First-principles data

compound, space group, case, theory, remark, result
WC, "P-6m2, no. 187", "Au diffusion via vacancies, on the W sublattice, in a pair with one W vacancy", r2SCAN meta-GGA, -, "net atomic charge of Au from Bader analysis, lowest-energy state 0.10 e; local magnetic moment on Au in the most stable configuration 0 Bohr magnetons; ground-state relaxation volume 1.2 Å^3; d_min(Au-C) in the lowest-energy configuration 2.17 Å"
vitreous ZnSnO3, -, "one Ne atom, at one cell's bottleneck, in a ring of 4 Sn, 1 Zn and 5 O atoms, centred 1.63 Å from the nearest atom of the undisturbed glass, closest contact Ne to O 2.20 Å", r²SCAN on r²SCAN+rVV10 geometries, not checked against measurements; a learned potential made the glass; the energy may include a settling of the glass, "permeation energy barrier ΔE_perm (top of the easiest pathway through the glass, with the free gas as zero) 2.28 eV"
bare gold (111) substrate, -, "band of the symmetric C-H stretch of CH3 bonded to N (2 modes per cell) at the reacting site after the step SiMe3(NMe2) → SiMe3* + NMe2*, 1.2 nm² supercell", rev-vdW-DF2, such values missed their lab check in r2SCAN+rVV10; the real surface's full reconstruction is left out; the product may have lower forms, harmonic band position averaged over modes with intensities as weights 2858 cm⁻¹
the gas-phase silylation Ir(Me-amd)(CO)2 + Si2H6 → Ir(SiH3)(CO)2 + SiH3N(C(CH3)(NCH3))(CH3), -, "Me-amd: N,N'-dimethylacetamidinate", r²SCAN-D4//ωB97X-D3(BJ), not checked against measurements, ΔH of reaction at 298 K 70.9 kJ/mol